Calculated properties

Compound  Space group  Case  Theory  Remark  Result
amorphous In-Ga-Zn oxide (In:Ga:Zn = 10:1:1)  -  O atom (bonded to 3 In and 1 Zn; 3.86 Å from the defect) at interstitial H (charge +1; as a hydroxyl; nearest metals Zn at 2.5 Å, In at 2.7 Å, In at 2.8 Å, In at 2.8 Å and In at 3.4 Å)  r²SCAN  such values missed their lab check; a learned potential made the glass  ¹⁷O NMR quadrupolar coupling parameter C_Q 4.22 MHz; quadrupolar asymmetry parameter ηQ 0.36
amorphous HfO2 with 6.7 F per nm²  -  O atom (bonded to N, and to Hf of the surface) of intact adsorbed N2O, coverage 0.84 per nm²  PBEsol ΔSCF on r2SCAN+rVV10 geometries  its lab check passed, but had no case like this; one small patch, and a learned potential made the glass; the surface is metastable, as it has a lower form  O 1s binding energy (referenced to the vacuum level of the adsorbate-free surface, calibrated to one measured line) 541.66 eV; O 1s CLS relative to the substrate component 5.88 eV
hexagonal WC (tungsten carbide)  P-6m2  WC-type structure, in compression along [0001], other stresses relaxed  r²SCAN  -  d_min(W–C) at peak stress (neighbor pairs of the unstrained lattice) 2.13 Å; maximum W–C bond length at peak stress (bonds as defined in the unstrained crystal) 2.13 Å
the reaction TaI5* + Al* → TaI4* + AlI* on Al-terminated Al3Ta(110) precovered with 17.2 Al per nm²  -  1.4 nm² cell  harmonic transition-state theory on optB88-vdW//rev-vdW-DF2  the same calculation in rev-vdW-DF2 missed its lab check on clean surfaces' barriers; the surface itself rearranges; close to its periodic image, so may depend on the cell's size; the barrier may be too low, as DFT didn't follow the whole path; a lower minimum lies just before the saddle; DFT didn't follow the whole path; may be too fast, as any rise to the separated fragments isn't counted  log10(kf/s⁻¹) at 200 °C, per site at unit coverages 9.4; log10(kf/s⁻¹) at 300 °C, per site at unit coverages 9.9; log10(kf/s⁻¹) at 400 °C, per site at unit coverages 10.3
trigonal V2N (divanadium nitride)  P-31m  F trapped at a vacancy of N, the lowest of the inequivalent N sites, F next to 6 V  r²SCAN  -  partial charge on fluorine from Bader analysis -0.88 e; QTAIM atomic basin volume of F 8.1 Å^3
gaseous Si(OMe)2(OiPr)  -  name: isopropoxodimethoxosilicon  G0W0@ωB97X-D3(BJ)//ωB97X-D3(BJ)  not checked against measurements  binding energy of occupied level 19, counted from the highest, with levels of like energy grouped 17.9 eV; binding energy of occupied level 20, counted from the highest, with levels of like energy grouped 19.7 eV; binding energy of occupied level 21, counted from the highest, with levels of like energy grouped 22.5 eV; binding energy of occupied level 22, counted from the highest, with levels of like energy grouped 22.6 eV; binding energy of occupied level 23, counted from the highest, with levels of like energy grouped 24.7 eV; binding energy of occupied level 24, counted from the highest, with levels of like energy grouped 30.8 eV
hafnon (hafnium silicate)  -  N-N pair (N_O–N_O), charge +1, spin 1/2, about C1 symmetry, nucleus: O with 1 Si at 1.62 Å and 2 Hf at 2.07 to 2.40 Å, 2.62 Å from the atom with the most spin  r2SCAN on HSE06 geometries  a lower, rearranged state exists  oxygen-17 quadrupole coupling constant (QCC) -2.93 MHz; local spin population from Voronoi analysis 0.032 electrons
tetragonal IrO2 (iridium oxide)  P4_2/mnm  interstitial Cl (Cl_i) diffusion, at rest Cl takes a site of O and pushes that atom out  PBEsol on rescaled r2SCAN geometries  not checked against measurements; an unconverged hop may be higher; a lower path may have been missed; reaching this path from the most stable site may cost more  3D migration energy barrier Em without zero-point correction 0.74 eV; ZPE-corrected 3D migration barrier (ZPE from r2SCAN) 0.73 eV
tetragonal Al3Ru2  I4/mmm  He trapped at a vacancy of Al, the lowest of the inequivalent Al sites, He next to 9 Al and 5 Ru  r2SCAN+rVV10 on rescaled r2SCAN geometries  not checked against measurements  interstitial He–vacancy binding energy without zero-point correction (positive = attractive) 2.63 eV; zero-point-corrected vacancy binding energy E_bind of interstitial He (ZPE from r2SCAN, positive when binding is favorable) 2.65 eV
bare SnO2 rutile (110) surface  -  surface O atom (bonded to 2 Sn, and to Mo of the adsorbate; 0.2 Å above the adsorbate-free surface's top heavy atom) beside reacted MoF6 (split into F5Mo (on O and Sn) and F (on Sn)), coverage 0.78 per nm²  r2SCAN on r2SCAN+rVV10 geometries  other products may be lower  ground-state QTAIM charge of O -1.05 e
C  Fd-3m  O on C's site, net spin 1 μB at charge +1 and 0 μB at charge 0  HISS  the spin is unsure; may be a broken-symmetry spin state; such values missed their lab check  vertical optical emission energy, conduction band to defect, charge +1 before capture 2.38 eV; vertical optical transition energy for electron ionization at q = 0 4.66 eV; vertical PL energy, valence band hole captured by the defect at q = 0 1.36 eV; E_opt (vertical), hole photoionization to the valence band from charge +1 3.64 eV
bare AlN(10-10)  -  Mo atom (in F4Mo; bonded to 4 F, and to 2 N of the surface) of reacted MoF6 (split into F4Mo (on Al and N) and 2 × F (on Al)), coverage 1.08 per nm²  r2SCAN+rVV10  other products may be lower  length of the shortest molybdenum–fluorine bond 1.83 Å; distance from Mo to its farthest bonded F neighbor 2.24 Å; shortest Mo–N_surf bond distance 1.75 Å; maximum bond length r_max(Mo–N_surf) 1.94 Å; vertical offset Δz from the highest non-H atom of the pre-adsorption surface 1.3 Å
adsorbate-free Mo(110)  -  band of the symmetric Mo-O stretch of O bonded to C and two Mo (mixed with the Mo-C stretch of C bonded to Co, three Mo and O; one mode per cell) at the reacting site after the step CoCp(CO)2 → Co(C5H5)(CO)* + CO*, 1.1 nm² cell  r2SCAN+rVV10  not checked against measurements; the product may have lower forms  out-of-plane IR intensity per cell 0.2 km/mol
InP (indium phosphide)  -  Be-S pair (Be_In–S_P), charge 0, atom: S with 1 Be at 2.36 Å and 3 In at 2.64 Å, part of the defect  r²SCAN  -  S Bader charge q (ground state) -1.00 e
surface reaction Si2H6(ads) → 2 SiH3(ads) on Rh(111) with 1.9 preadsorbed acetylacetonate ligands per nm²  -  1.57 nm² cell, acac: acetylacetonate  r2SCAN+rVV10//rev-vdW-DF2  not checked against measurements; an adsorbed state may be short-lived; only a state on top of the layer, and a chemisorbed one may have been missed; it may split as it lands; the slab's lower magnetic state isn't used  ΔE of reaction with adsorbates at infinite separation -4.44 eV
aqueous conversion of [La(C2H4NO2)(OH)(H2O)7]⁺ (tricapped trigonal prismatic, singlet, ligand bound by 1 carboxyl O) to [La(C2H4NO2)(OH)(H2O)6]⁺ (dodecahedral, singlet, ligand bound by 1 carboxyl O)  -  balanced by liquid water; ligand, in any protonation state: glycinate  ωB97M-V/SMD//B3LYP-D4 with no outer waters  not checked against measurements  change in standard Gibbs free energy at 25 °C -3.3 kJ/mol
a free-standing (111) film of 6 cation layers cut from polar orthorhombic (Pca21) HfO2  -  polar axis c, with 1 × (OH⁻ added on the positive face and H⁺ added on the negative face), doped with 1 Ti for Hf per 45 Å² cell, dopants in the middle layers  r2SCAN on r2SCAN+rVV10 geometries  not checked against measurements  dopant formation energy with rutile TiO2 as source and monoclinic HfO2 as sink 0.398 eV per Ti
amorphous In-Ga-Zn-O (In:Ga:Zn = 3:2:1)  -  O atom (bonded to 2 In and 2 Ga; 2.61 Å from the defect) at an O vacancy holding one H (charge -1; as H on metal; the missing O was bonded to 2 In and 1 Ga; nearest metals Ga at 1.7 Å, In at 1.8 Å, In at 2.2 Å, Ga at 3.1 Å and Ga at 3.4 Å)  LAK on r2SCAN geometries  such values missed their lab check; a learned potential made the glass; it may ionize in a larger cell; metals trap two of the electrons, and in HSE06 such forms are almost never as stable as charge +1  ¹⁷O NMR quadrupolar coupling parameter C_Q -1.72 MHz
monoclinic gallium oxide  -  Li-S pair (Li_Ga–S_O), charge -1, spin 1/2, on the Ga site with 4 O at a mean 1.84 Å and the O site with 3 Ga at a mean 1.91 Å, about Cs symmetry, nucleus: O with 2 Ga at 1.79 to 1.84 Å and 1 Li at 1.82 Å, 2.86 Å from the atom with the most spin, mean of 2 alike  DD-PBE0 on HSE06 geometries  this charge is never the stable one  isotropic hyperfine parameter a for ¹⁷O -19.7 MHz; uniaxial hyperfine constant b of the oxygen-17 nucleus (A∥ = a + 2b) -9.95 MHz; oxygen-17 quadrupole coupling constant (QCC) -5.58 MHz; local spin population from Voronoi analysis 0.059 electrons
tetragonal BaTiO₃  P4mm  K incorporated on the Ti sublattice, μi = μi(pure element) for every species  rev-vdW-DF2 with HSE06 band edges  the perfect host is probably unstable at 0 K; not checked against measurements  formation energy with the Fermi level at midgap 8.68 eV; q minimizing the formation energy E_f(q) at EF = Eg/2 above the VBM -3 e
Hf(HCl)(NH2)Cp2Cl adsorbed on Hf/N-terminated HfN(100)  -  -  rev-vdW-DF2  an adsorbate's ring lies on the surface, and has nearly left its metal; some starts fell apart, so it may be short-lived  nearest surface N distance from adsorbate Hf 2.17 Å; minimum Hf-Hf bond length between adsorbate and surface 2.99 Å; nearest surface Hf distance from adsorbate C 2.37 Å; nearest surface Hf distance from adsorbate Cl 2.66 Å; nearest surface Hf distance from adsorbate N 2.26 Å; longest C-C bond length in the adsorbate 1.50 Å
interstitial O atom in the vicinity of the a-Al2O3/a-In3GaZn2O8 interface  -  2.4 Å into the amorphous In3GaZn2O8 from interface 1, bonded to 2 Ga + 1 O at charge +2, bonded to 2 Ga + 1 Zn at charge -2  HSE06  one site in one model; shallow levels aren't counted; the defect moves or rebonds away from this site; its depth differs with its charge  stable charge state at the a-In3GaZn2O8 VBM 2 e; most stable charge state when EF lies at the CBM of a-In3GaZn2O8 -2 e
α-cristobalite SiO2(101) with 4.9 single silanols per nm²  -  band of the Si-O stretch of OH bonded to Si (mixed with the bend of OH bonded to Si; motion of the slab's own bonds; the higher in wavenumber of 2 such; 2 modes per cell) at the reacting site before the step O-SiMe3* + AlMe2(OiPr) → O-AlMe(OiPr)* + SiMe4 (earlier: SiMe3(NMe2) binds at O-H and loses NMe2 as HNMe2), 1.6 nm² cell  r2SCAN+rVV10  -  mean internuclear distance r of the bonds taking part in the stretch 1.625 Å; Cartesian interatomic force constant along the bond 27.1 eV/Å²; contribution of the assigned motion to the band 51 %
amorphous In-Ga-Zn-O (In:Ga:Zn = 1:3:6)  -  O atom (bonded to 2 In and 2 Zn; 2.93 Å from the defect) at an O vacancy (charge +2; the missing O was bonded to 3 In and 1 Zn; nearest metals Zn at 2.4 Å, In at 2.4 Å, In at 2.5 Å, In at 2.7 Å and In at 2.9 Å)  HSE06 on r2SCAN geometries  such values missed their lab check; a learned potential made the glass; includes a lasting rearrangement of the glass; the sign means little, as η is near 1  ¹⁷O NMR quadrupolar coupling parameter C_Q -4.47 MHz